Compound  Symmetry  System  Theory  Remark  Result
2H-MoSe₂  -  antimony dopant on a molybdenum site, 1 out of 8  r2SCAN+rVV10  -  net spin moment of the cell 1 μB; largest spin moment on one atom 0.312 μB
ScRuFe₂O₆  R3, #146  neutral vacant oxygen site (site 2 of 2), simulation box of 40 atoms  DFT (r2SCAN)  doubtful  net spin moment of the cell 4 μB; largest spin moment on one atom 3.682 μB
rhombohedral K₂Sn₂O₃  -  antimony dopant on a tin site, 1 out of 8  DFT (r2SCAN)  doubtful  net spin moment of the cell 0.250 μB; largest spin moment on one atom 0.035 μB
Al₃InN₄  P4̄3m, #215  iron dopant on an indium site, 1 out of 4  mBJ  -  net spin moment of the cell 5 μB; largest spin moment on one atom 3.883 μB
GeSi₅N₈  Pm, #6  neutral native nitrogen interstitial, simulation box of 28 atoms  DFT (PBEsol)  -  net spin moment of the cell 1 μB; largest spin moment on one atom 0.295 μB
LuAlO3  R3m  Sn substituting for Lu, 1 in 7  DFT (PBE)  doubtful  net spin moment of the cell 0.925 μB
Cs₂AgInCl₆ double perovskite  Fm3̄m, #225  neutral vacant cesium site, simulation box of 30 atoms  DFT (PBE)  doubtful  net spin moment of the cell 0.102 μB; largest spin moment on one atom 0.035 μB
half-Heusler HfCoBi  -  iron dopant on a cobalt site, 1 out of 8  DFT (r2SCAN)  -  net spin moment of the cell 0.999 μB; largest spin moment on one atom 1.587 μB
Li₃LaCSe  Cm, #8  arsenic dopant on a selenium site, 1 out of 4  hybrid DFT (HSE06)  doubtful  net spin moment of the cell 0.251 μB; largest spin moment on one atom 0.077 μB
Bi₂In₂As₃Br₃  -  neutral vacant bromine site (site 1 of 3) in a sheet, simulation box of 20 atoms  DFT (LDA)  doubtful  net spin moment of the cell 0.297 μB; largest spin moment on one atom 0.042 μB
low-pressure Mg₃BN₃  -  zinc dopant on a boron site, 1 out of 8  AM05  -  net spin moment of the cell 0.998 μB; largest spin moment on one atom 0.097 μB
MnO  R3̄m, #166  neutral vacant manganese site, simulation box of 28 atoms  DFT (PBEsol)  -  net spin moment of the cell 3 μB; largest spin moment on one atom 3.903 μB
BiInS₃  -  tin dopant on an indium site in a sheet, 1 out of 7  r2SCAN+rVV10  -  net spin moment of the cell 1 μB; largest spin moment on one atom 0.173 μB
SnWS₃Se  P3m1, #156  bromine dopant on a selenium site, 1 out of 4  PBE+D3(BJ)  doubtful  net spin moment of the cell 0.314 μB; largest spin moment on one atom 0.068 μB
TiBr₄  C2/c, #15  sulfur dopant on a bromine site (1-fold site), S doping level: 12.5%  DFT (LDA)  -  net spin moment of the cell 0.923 μB; largest spin moment on one atom 0.213 μB
TaNbO₅  Pmc2₁, #26  hafnium dopant on a tantalum site, 1 out of 4  BLYP  -  net spin moment of the cell 1 μB; largest spin moment on one atom 0.153 μB
MgCdZn₂S₄  Amm2, #38  neutral vacant cadmium site, simulation box of 32 atoms  LAK  doubtful: the moment doesn't fit the electron count, so bands are partly filled on this k-mesh  net spin moment of the cell 1.333 μB; largest spin moment on one atom 0.246 μB
Hf2Sn2S3Se5  Pm  neutral Se vacancy (site 4 of 5), 24-atom cell  DFT (PBE)  doubtful  net spin moment of the cell 0.222 μB; largest spin moment on one atom 0.055 μB
GeSb2Se4  -  neutral Ge vacancy in a sheet, 28-atom cell  optB88-vdW  doubtful  net spin moment of the cell 0.157 μB; largest spin moment on one atom 0.031 μB
diamond (C)  -  neutral vacancy, simulation box of 32 atoms  DFT (PBEsol)  -  net spin moment of the cell 2 μB; largest spin moment on one atom 0.167 μB
Sn₃S₅Se  P3m1, #156  antimony dopant on a sulfur site (site 3 of 5), Sb doping level: 5%  DFT (LDA)  doubtful  net spin moment of the cell 0.000 μB; largest spin moment on one atom 0.000 μB
zinc-blende AlAs  F4̄3m, #216  neutral vacant arsenic site, simulation box of 54 atoms  DFT (PBEsol)  doubtful: the moment doesn't fit the electron count, so bands are partly filled on this k-mesh  net spin moment of the cell 0.750 μB; largest spin moment on one atom 0.036 μB
KLaTi₂O₆  P4/mmm, #123  neutral vacant oxygen site (site 3 of 3), simulation box of 40 atoms  DFT (LDA)  doubtful  net spin moment of the cell 0.499 μB; largest spin moment on one atom 0.048 μB
SrSe  Fm-3m  neutral Sr vacancy, 32-atom cell  PBEsol+D3  doubtful: the moment doesn't fit the electron count, so bands are partly filled on this k-mesh  net spin moment of the cell 1.38 μB; largest spin moment on one atom 0.166 μB
Ge₂Si₃  C2/m, #12  neutral vacant germanium site (next to 1 Ge and 3 Si), simulation box of 30 atoms  mBJ  -  net spin moment of the cell 0.057 μB; largest spin moment on one atom 0.010 μB
Al3PAs2  P3m1  neutral P vacancy (site 1 of 2), 36-atom cell  DFT (LDA)  doubtful  net spin moment of the cell 0.249 μB; largest spin moment on one atom 0.015 μB
GeSiS₄  I4̄, #82  boron dopant on a germanium site, 1 out of 5  DFT (PBE)  doubtful  net spin moment of the cell 1 μB
MgGeN2  P3m1  In substituting for Ge, under +2% of biaxial strain in the (0001) plane (on the ordered crystal's own axes), 1 in 9  DFT (PBEsol)  -  net spin moment of the cell 0.998 μB; largest spin moment on one atom 0.258 μB
Sn₃PtS₈  P1̄, #2  antimony dopant on a sulfur site (site 1 of 4), 1 out of 16  optB88-vdW  doubtful: the moment doesn't fit the electron count, so bands are partly filled on this k-mesh  net spin moment of the cell 0.746 μB; largest spin moment on one atom 0.150 μB
Mg₄STe₃  P3m1, #156  antimony dopant on a tellurium site (site 2 of 3), 1 out of 12  DFT (PBE)  doubtful: the moment doesn't fit the electron count, so bands are partly filled on this k-mesh  net spin moment of the cell 0.778 μB; largest spin moment on one atom 0.205 μB
CdZnC₄N₄S₄  I4̄, #82  neutral vacant nitrogen site, simulation box of 28 atoms  DFT (PBEsol)  -  net spin moment of the cell 0.999 μB; largest spin moment on one atom 0.336 μB
MnSe  R-3m  neutral Se vacancy, 28-atom cell  r2SCAN+rVV10  -  net spin moment of the cell 0.000 μB; largest spin moment on one atom 4.372 μB